Task: estimate the WC result for the indium hafnium tin oxide In₄Hf₂SnO₁₂ (space group P1, No. 1) (remark: doubtful: it includes the strain energy of another functional's geometry).
Answer: excess enthalpy over a mechanical mixture of P1 In₄Sn₃O₁₂ and P1 In₄Hf₃O₁₂ 8.695 meV/atom